magnesite (MgCO₃) in R3̄c
functional: r²SCAN0
static dielectric constant: 6
observed: static permittivity 8.1 (298 K)